First-principles data

diamond-cubic Ge, (311) surface, H-passivated thin film, t = 8.7 Å
functional: PET-OMat-S (machine-learned potential)
E_surf with the bulk solid and H₂ molecules as reference states: 0.390 J m⁻²

4H-SiC, (101̄0) surface, H-passivated thin film, t = 8.0 Å
functional: DFT-PBE
E_surf with the bulk solid and H₂ molecules as reference states: -0.067 J m⁻²